compound  space group  theory  remark  result
orthorhombic SrCuO2  -  r2SCAN+U  -  formation energy from the elements -1.99 eV atom⁻¹
TiIrO4  Cmmm  r²SCAN  the magnetic order is undecided  magnetization M 0.01 μ_B/atom